{"formula": "Zn4Se3Te", "sg": "P3m1", "xc": "r²SCAN", "computed smallest direct gap [eV]": 1.040}
{"formula": "Sn6SiO8", "sg": "P63mc", "xc": "SevenNet-l3i5 (machine-learned potential)", "energy of formation [eV/atom]": -1.58}
{"formula": "orthorhombic Ni9Fe2Mn", "sg": "Cmmm", "case": "+1.6% biaxial (001) strain at constant perpendicular cell length", "xc": "GGA-PBEsol", "density of states within about 0.4 eV of the Fermi level [states/eV per atom]": 0.833, "spin polarisation near the Fermi level [%]": -38.07, "largest spin moment on one atom [μB]": 3.298, "energy relative to the unstrained cell [meV/atom]": 7.638, "mean in-plane stress, positive in tension [GPa]": 6.936}
{"formula": "hexagonal ordered YIn0.5Ga0.5O3", "sg": "P-6m2", "case": "(10-10) biaxial strain, ε = +0.5%", "xc": "SevenNet-0 (machine-learned potential)", "volume [Å³/atom]": 13.8}